DFT results

RPBE gives diffusion of the pair of substitutional Cl and a vacancy on Rh sites along the Σ3 (111)[1-10] symmetric tilt grain boundary in CsCl-type RhAl (remark: not checked against measurements) a segregation energy relative to the same defect in bulk RhAl (negative = favourable) of -1.31 eV.